Simulation summary

| Compound | Symmetry | Case | Functional | Remark | Result |
|---|---|---|---|---|---|
| Ti6N5 | C2/m, no. 12 | - | r2SCAN meta-GGA | - | magnetization M 0.0 Bohr magnetons per atom |
| Sr2CoRh2 | P-3m1, no. 164 | - | r2SCAN meta-GGA | - | volumetric mass density 5.09 g/cm³; energy above the convex hull of competing phases 49 meV atom⁻¹; cohesive energy per atom 3.98 eV/atom; DOS at the Fermi level 0.77 per eV per atom |
| YFeAsO6 | P21/c, no. 14 | - | r2SCAN+U+rVV10 | - | volumetric mass density 5.09 g/cm³; energy above the convex hull of competing phases 74 meV atom⁻¹ |
| Fe3RhAl4 | P4/mmm, no. 123 | - | r2SCAN meta-GGA | - | cell volume per atom 13 Å³/atom |
| Li2AgBi | Pnma, no. 62 | (010) surface | r2SCAN+D4 | - | surface energy per unit area 0.6 J/m2 |
| Co2B6O9F3(NO3) | R-3 | - | r2SCAN+U+rVV10 | the magnetic order is undecided | magnetization M 0.2 Bohr magnetons per atom |
| Cu3MnCr4O12 | Im-3, no. 204 | - | r2SCAN meta-GGA | - | max. atomic moment 4.51 μB; net magnetization 0.00 T; magnitude of the spin polarization at the Fermi level 0.00 %; min(E_non-FM) − EFM -60 meV per magnetic atom |
| RuIrSn6 | C2221 | - | r2SCAN meta-GGA | - | cell volume per atom 22 Å³/atom |